## the gas-phase reaction As(NMe2)3 → As(NMe2)2 + NMe2
a collision-limit estimate on CCSD(T)//PBE0-D3(BJ) results
remark: not checked against measurements
upper-limit estimate of log10(k∞ / s⁻¹) at T = 200 °C: -6.4
upper-limit estimate of log10(k∞ / s⁻¹) at T = 300 °C: -1.7
upper-limit estimate of log10(k∞ / s⁻¹) at T = 400 °C: 1.5

## gas-phase reaction Si(NHtBu)(NMe2)3 → Si(NMe2)3 + NHtBu
a collision-limit estimate on r²SCAN-D4//PBE0-D3(BJ) results
remark: not checked against measurements
upper-limit estimate of log10(k∞ / s⁻¹) at T = 200 °C: -22.5
upper-limit estimate of log10(k∞ / s⁻¹) at T = 300 °C: -14.8
upper-limit estimate of log10(k∞ / s⁻¹) at T = 400 °C: -9.5

## gas-phase reaction Si(iBu)(OMe)3 → Si(OMe)3 + iBu
a collision-limit estimate on r²SCAN-D4//PBE0-D3(BJ) results
remark: not checked against measurements
upper-limit estimate of log10(k∞ / s⁻¹) at T = 200 °C: -18.7
upper-limit estimate of log10(k∞ / s⁻¹) at T = 300 °C: -11.8
upper-limit estimate of log10(k∞ / s⁻¹) at T = 400 °C: -7.0

## gas-phase reaction Mo(EtCp)(CO)2(NO) → Mo(EtCp)(CO)(NO) + CO
a collision-limit estimate on r²SCAN-D4//PBE0-D3(BJ) results
remark: not checked against measurements
upper-limit estimate of log10(k∞ / s⁻¹) at T = 200 °C: -8.1
upper-limit estimate of log10(k∞ / s⁻¹) at T = 300 °C: -3.5
upper-limit estimate of log10(k∞ / s⁻¹) at T = 400 °C: -0.4

## the gas-phase reaction Ga(iPr-fmd) → Ga + iPr-fmd, iPr-fmd: N,N'-diisopropylformamidinato
a collision-limit estimate on CCSD(T)//PBE0-D3(BJ) results
remark: not checked against measurements
upper-limit estimate of log10(k∞ / s⁻¹) at T = 200 °C: -22.1
upper-limit estimate of log10(k∞ / s⁻¹) at T = 300 °C: -15.3
upper-limit estimate of log10(k∞ / s⁻¹) at T = 400 °C: -10.4

## gas-phase reaction FeCpH(CO)2 → FeCp(CO)2 + H
a collision-limit estimate on CCSD(T)//PBE0-D3(BJ) results
remark: not checked against measurements; a large T1 diagnostic
upper-limit estimate of log10(k∞ / s⁻¹) at T = 200 °C: -14.4
upper-limit estimate of log10(k∞ / s⁻¹) at T = 300 °C: -8.9
upper-limit estimate of log10(k∞ / s⁻¹) at T = 400 °C: -5.0

## gas-phase reaction VCp2 → VCp + Cp
a collision-limit estimate on r²SCAN-D4//PBE0-D3(BJ) results
remark: not checked against measurements
upper-limit estimate of log10(k∞ / s⁻¹) at T = 200 °C: -33.1
upper-limit estimate of log10(k∞ / s⁻¹) at T = 300 °C: -23.7
upper-limit estimate of log10(k∞ / s⁻¹) at T = 400 °C: -17.2

## gas-phase reaction WCl2(NH2)4 → WCl2(NH2)3 + NH2
a collision-limit estimate on PBE0-D3(BJ) results
remark: not checked against measurements
upper-limit estimate of log10(k∞ / s⁻¹) at T = 200 °C: -2.3
upper-limit estimate of log10(k∞ / s⁻¹) at T = 300 °C: 1.3
upper-limit estimate of log10(k∞ / s⁻¹) at T = 400 °C: 3.8

## the gas-phase reaction SiHBr3 → SiBr3 + H
a collision-limit estimate on CCSD(T)//PBE0-D3(BJ) results
remark: not checked against measurements
upper-limit estimate of log10(k∞ / s⁻¹) at T = 200 °C: -24.2
upper-limit estimate of log10(k∞ / s⁻¹) at T = 300 °C: -17.1
upper-limit estimate of log10(k∞ / s⁻¹) at T = 400 °C: -12.0

## gas-phase reaction Ti(NMe2)(OH)3 → Ti(OH)3 + NMe2
a collision-limit estimate on PBE0-D3(BJ) results
remark: not checked against measurements
upper-limit estimate of log10(k∞ / s⁻¹) at T = 200 °C: -12.0
upper-limit estimate of log10(k∞ / s⁻¹) at T = 300 °C: -6.6
upper-limit estimate of log10(k∞ / s⁻¹) at T = 400 °C: -2.8

## the gas-phase reaction SiMe3I → SiMe2I + Me
a collision-limit estimate on PBE0-D3(BJ) results
remark: not checked against measurements
upper-limit estimate of log10(k∞ / s⁻¹) at T = 200 °C: -21.3
upper-limit estimate of log10(k∞ / s⁻¹) at T = 300 °C: -14.3
upper-limit estimate of log10(k∞ / s⁻¹) at T = 400 °C: -9.4

## gas-phase reaction MoHF5 → MoF5 + H
a collision-limit estimate on r²SCAN-D4//PBE0-D3(BJ) results
remark: not checked against measurements
upper-limit estimate of log10(k∞ / s⁻¹) at T = 200 °C: 1.3
upper-limit estimate of log10(k∞ / s⁻¹) at T = 300 °C: 4.1
upper-limit estimate of log10(k∞ / s⁻¹) at T = 400 °C: 6.0